Computed values

formula	symmetry	theory	remark	formation energy [eV/atom]
BaPdGe	P213	rev-vdW-DF2	doubtful: it includes the strain energy of another functional's geometry	-0.78